Within r2SCAN+SOC, ScRhIn₅ (space group P4/mmm, #123) is found to have a density of states within about 0.4 eV of the Fermi level of 0.328 states/eV per atom.